Q: What does r²SCAN+rVV10 give for Y2VTe5 (C2/m, #12)?
A: The maximum local moment m_max is 2.10 μB, the magnetic polarization J is 0.00 T and the min(E_non-FM) − EFM is -5 meV per magnetic atom.

Task: estimate the r²SCAN result for Mn2CoGe2 (Pnma, #62).
Answer: maximum local moment m_max 3.42 μB, magnetic polarization J 1.26 T, magnitude of the spin polarisation P at the Fermi energy 27 % and min(E_non-FM) − EFM 53 meV per magnetic atom

Q: What does HSE give for LaV3O6 (P2_1/c, #14)?
A: The maximum local moment m_max is 1.55 μB, the magnetic polarization J is 0.00 T and the min(E_non-FM) − EFM is -20 meV per magnetic atom.

Task: estimate the r²SCAN result for Sc2Ti3Co3Pd12 (R-3m) (remark: the magnetic order is undecided).
Answer: maximum local moment m_max 1.69 μB, magnetic polarization J 0.14 T, magnitude of the spin polarisation P at the Fermi energy 47 % and min(E_non-FM) − EFM 1.9 meV per magnetic atom

Q: What does r²SCAN+U give for Cu5MnO4 (C2/m, #12) (remark: the magnetic order is undecided)?
A: The maximum local moment m_max is 2.78 μB, the magnetic polarization J is 0.00 T, the magnitude of the spin polarisation P at the Fermi energy is 6 % and the min(E_non-FM) − EFM is -41 meV per magnetic atom.

Q: What does r²SCAN+U give for Cr2NbO6 (Fdd2)?
A: The maximum local moment m_max is 2.21 μB, the magnetic polarization J is 0.62 T and the min(E_non-FM) − EFM is 9 meV per magnetic atom.

Q: What does r²SCAN+U give for FrFe2Cl7 (P2_1/m, #11)?
A: The maximum local moment m_max is 3.99 μB, the magnetic polarization J is 0.00 T and the min(E_non-FM) − EFM is -2 meV per magnetic atom.

Task: estimate the r²SCAN result for Sr3O2 (P4/mmm, #123).
Answer: maximum local moment m_max 0.05 μB, magnetic polarization J 0.00 T, magnitude of the spin polarisation P at the Fermi energy 40 % and min(E_non-FM) − EFM 15 meV per magnetic atom

Task: estimate the r²SCAN+rVV10 result for CdFe2Te4 (I-4, #82).
Answer: maximum local moment m_max 3.41 μB, magnetic polarization J 0.00 T and min(E_non-FM) − EFM -384 meV per magnetic atom

Task: estimate the r²SCAN+rVV10 result for HfFe3Ag2As4 (P2_1/c, #14).
Answer: maximum local moment m_max 2.37 μB, magnetic polarization J 0.00 T and magnitude of the spin polarisation P at the Fermi energy 0.00 %

Task: estimate the r²SCAN result for La3Nb2Ge2 (P4/nmm, #129) (remark: the magnetic order is undecided).
Answer: maximum local moment m_max 0.23 μB, magnetic polarization J 0.08 T, magnitude of the spin polarisation P at the Fermi energy 34 % and min(E_non-FM) − EFM 1 meV per magnetic atom

Task: estimate the r²SCAN+U result for ScCr2W2O3F9 (R32).
Answer: maximum local moment m_max 2.32 μB, magnetic polarization J 0.00 T and min(E_non-FM) − EFM -15 meV per magnetic atom

Q: What does r²SCAN give for Fe3GaIr2O9 (P6_3/mcm, #193) (remark: the magnetic order is undecided)?
A: The maximum local moment m_max is 3.62 μB, the magnetic polarization J is 0.36 T and the min(E_non-FM) − EFM is -309 meV per magnetic atom.

Task: estimate the r²SCAN+rVV10 result for LaNbS3 (Pnma, #62).
Answer: maximum local moment m_max 0.82 μB, magnetic polarization J 0.00 T and min(E_non-FM) − EFM -57 meV per magnetic atom

Task: estimate the r²SCAN result for Cu4Nb3WO12 (Cm) (remark: the magnetic order is undecided).
Answer: maximum local moment m_max 0.24 μB and magnetic polarization J 0.04 T

Task: estimate the GGA-PBEsol result for GeV2N4 (Fd-3m, #227) (remark: the magnetic order is undecided).
Answer: maximum local moment m_max 0.26 μB, magnetic polarization J 0.11 T, magnitude of the spin polarisation P at the Fermi energy 2 % and min(E_non-FM) − EFM 4 meV per magnetic atom